Computed values

Ru1 Te1 Ti1 [F4̄3m, no. 216], (110) face / r²SCAN (remark: on (110), next to Ru and Ti) / EFS(CH₄ dissociation, adjacent fragments, r²SCAN): -0.24 eV
Hf2 Ta1 W3 [P3̄m1, no. 164], (112̄2) face / r²SCAN / γ_surf: 2.63 J/m2
B3 Sc2 Tl1 [P6̄m2, no. 187] / r²SCAN / theoretical band gap: 0.00 eV
F1 Gd1 Ge17 O47 Si6 [P1, no. 1] / r²SCAN / shear modulus: 26 GPa / E: 63 GPa
Ba2Sr3Sc4Rh2Si2O10 [I4/mmm] / GGA-PBEsol / crystallographic density Dx: 5.37 g cm⁻³ / decomposition energy (negative if stable): 11 meV per atom / D(EF): 0.13 per eV per atom
zincblende LiCl / r2SCAN+rVV10 / theoretical band gap: 6.67 eV [measured: LiCl (rock salt, Fm-3m): band gap 9.4 eV (mostly low-temperature values)]
Mg3 O12 S2 Se1 [Pnma, no. 62] / HSE / theoretical band gap: 6.25 eV
Be3 Mg1 S6 Zn2 [Pc, no. 7] / r2SCAN, averaged at 300 K, over all directions / average hole effective mass: 1.16 m0
Ga3 Mn1 Nb11 O36 W1 [P1, no. 1], (11̄0) face / r²SCAN / γ_surf: 0.68 J/m2
Br5 S3 Sb3 Sn1 [P1, no. 1], (201̄) face / r2SCAN+rVV10 / γ_surf: 0.22 J/m2
PdPt4Au [C2/m] / GGA-PBEsol / bulk modulus K: 247 GPa
Be1 Hf1 Te1 [Cmcm, no. 63] / r2SCAN+rVV10 / crystallographic density Dx: 8.72 g cm⁻³ / cohesive energy: 5.02 eV atom⁻¹ / D(EF): 0.211 per eV per atom
As1 Ca1 O8 P1 Zr1 [I4̄m2, no. 119] / HSE / theoretical band gap: 5.63 eV
Co1 Nb1 O4 [I4₁md, no. 109] / r²SCAN / shear modulus: 111 GPa / E: 288 GPa
Cs3 Sb4 Sn2 Ta18 W12 [C2/m, no. 12] / r2SCAN+rVV10 / cell volume per atom: 21.3 Å³ per atom
Ni3CuZn4 [P4/mmm], (100) surface, no spin / r²SCAN / γ_surf: 1.75 J/m2
RaCu2ThS4 [P21] / HSE / theoretical smallest direct gap: 2.62 eV / theoretical Eg (with SOC): 2.61 eV
Cu4 Zn1 [I4/mmm, no. 139], (105) face, slab: large / RPBE / RPBE-calculated hydrogen adsorption energy ΔE_H*: -0.09 eV / RPBE-calculated chlorine adsorption energy ΔE_Cl*: -0.79 eV / hydrogen adsorption energy minus chlorine adsorption energy calculated with the RPBE functional: 0.70 eV
O14 Sb5 Sc1 [P1̄, no. 2] / r²SCAN / crystallographic density Dx: 6.28 g cm⁻³ / decomposition energy (negative if stable): -1 meV per atom / cohesive energy: 4.58 eV atom⁻¹
Cu3 O12 Ta4 [Im3̄, no. 204] / r2SCAN+U / shear modulus: 100 GPa / E: 261 GPa
Ag2 Al3 Ga1 Na2 O8 [P1, no. 1], point defect Be(Al) / r2SCAN, against HSE06's band edges / defect acceptor level above the valence band edge: 1.52 eV / depth of the defect's deepest level from the nearer band edge: 1.52 eV
Si2 Ti3 [P4/mbm, no. 127], (221) face / r²SCAN / γ_surf: 2.26 J/m2
Cs1 I5 Zr2 [P1̄, no. 2] / r2SCAN+rVV10 / weighted surface energy γ̄ (Wulff shape): 0.20 J/m2 / Wulff area ratio A_{hkl}/A_total for the dominant form: 53 % / equilibrium crystal shape (ECS) flatness: 2.6 / elongation of the Wulff polyhedron: 1.5 / Wadell sphericity of the Wulff polyhedron: 0.74 / E_f of a 5 nm nanoparticle: -1.117 eV atom⁻¹
Al2 Mg3 O6 [R3̄m, no. 166] / r²SCAN / theoretical smallest direct gap: 4.31 eV
Ba2 Ga1 Rh1 [R3m, no. 160] / r2SCAN+rVV10 / heat of formation: -0.46 eV atom⁻¹
Cu2 O4 Sr1 Ti1 [P1̄, no. 2] / the study of doping limits (r2SCAN, against HSE06's band edges) / upper limit of the Fermi level under n-type doping, measured down from the CBM: 1.33 eV
Ni4PdPtIr2O16 [Cmm2] / r²SCAN / theoretical band gap: 0.00 eV
Ge2 Pt1 [P2₁/c, no. 14] / r²SCAN / heat of formation: -0.34 eV atom⁻¹
ScH2Br [P21/c] / an optimally tuned hybrid with spin-orbit coupling / theoretical band gap: 3.58 eV
WO3 [Imm2] / r²SCAN / heat of formation: -2.30 eV atom⁻¹ [measured: WO3 (P21/c): formation enthalpy -201.45 kcal/mol (298 K, yellow form)]
Cd2 O4 Si1 [Fd3̄m, no. 227] / HSE / theoretical band gap: 2.88 eV
dolomite-type SrSn(BO3)2 [R-3], (10-14) surface / r2SCAN+rVV10 (remark: about 0.9 eV more on a face of like energy) / depth of the valence band maximum below the vacuum level in semilocal DFT: 7.03 eV / EA (semi-local DFT): 2.37 eV